CsTlZn2Sb2 (cesium thallium zinc antimonide) [P-3m1], (11-20) face, thickness t = 9.0 Å by PBEsol => valence band maximum below the vacuum level 3.57 eV
MgGa2SiN4 [I-42m], (100) face, thickness t = 11.4 Å by N12 => valence band maximum below the vacuum level 5.71 eV
intermetallic V3CrMoAl [I4/mmm] by LDA (remark: doubtful: it includes the strain energy of another functional's geometry) => V3Cr2Al–V3Mo2Al mixing energy (P4/mmm endmembers as reference) 15.73 meV atom⁻¹
BaInTaO5 (barium indium tantalum oxide) [C2/c] by PBEsol => average volume per atom 15.5 Å3/atom
Pb2CN2Br2 [C2/m] by SG4 => calculated E_gap 2.28 eV
HfSn3O8 (hafnium tin oxide) [Cm], neutral v_O center (site 8 of 8), 36-atom simulation cell by PBEsol (remark: doubtful) => calculated widest gap in the density of states around EF 1.341 eV
Cu2Fe2Co2Sn3Ge [Pmm2] by PET-OMat-S (machine-learned potential) => ΔEf -0.01 eV per atom
Li3ScB2O6 [P21/c], Si substituting for B, 1 in 8 by r2SCAN => net spin magnetic moment per cell 1 μ_B, maximum site-projected spin moment 0.216 μ_B